Computed values

r²SCAN run on (001)-oriented Nb₆O surface (C2/m, No. 12) finished: γ_surf = 2.1 J/m^2
r2SCAN+rVV10 run on PbNbO3F (P21/c), (100) surface finished: γ_surf = 0.4 J/m^2
r²SCAN run on (112)-oriented Fe₄ZrHfSi₂ surface (P4/mmm, No. 123), treated as non-magnetic finished: γ_surf = 2.5 J/m^2
r2SCAN+rVV10 run on (001)-oriented Ir₂AsP₃ surface (P2₁, No. 4) (remark: may be polar) finished: γ_surf = 1.7 J/m^2
r2SCAN+rVV10 run on (201)-oriented BiMgCs surface (Pnma, No. 62) finished: γ_surf = 0.4 J/m^2
r²SCAN run on (010)-oriented Ni₂La₂Se surface (Cmmm, No. 65), treated as non-magnetic finished: γ_surf = 0.3 J/m^2
r²SCAN run on (111)-oriented RhAcSi₃ surface (Cmmm, No. 65) finished: γ_surf = 0.9 J/m^2
r²SCAN run on Pt3Sb (Pm-3m), (210) surface (remark: perhaps lowered by a distortion) finished: γ_surf = 0.6 J/m^2
r²SCAN run on Cs2Ba4CuZn4Si29 (I-4), (110) surface finished: γ_surf = 1.0 J/m^2
r²SCAN run on (12-3)-oriented ZnBeSi₂As₄ surface (Pc, No. 7) finished: γ_surf = 0.9 J/m^2
r²SCAN run on (110)-oriented Al₃VZr₂ surface (P4/mmm, No. 123) finished: γ_surf = 1.6 J/m^2
r2SCAN+rVV10 run on (11-1)-oriented Ga₁₂Cd₁₁Ag₁₂GdAsTe₃₅ surface (Cm, No. 8) finished: γ_surf = 0.5 J/m^2
r²SCAN run on (0001)-oriented Al₇ScO₁₂ surface (R-3, No. 148), differently terminated finished: γ_surf = 1.7 J/m^2
r²SCAN run on (102)-oriented In₂Zn₃Au₁₀Hf₅ surface (I4/mmm, No. 139) (remark: perhaps lowered by a distortion) finished: γ_surf = 1.3 J/m^2
r²SCAN run on Ag4FeIr3(SO4)8 (C2/m), (11-1) surface finished: γ_surf = 0.6 J/m^2
r²SCAN run on (111)-oriented AuCa₂Sb surface (Fm-3m, No. 225) finished: γ_surf = 0.6 J/m^2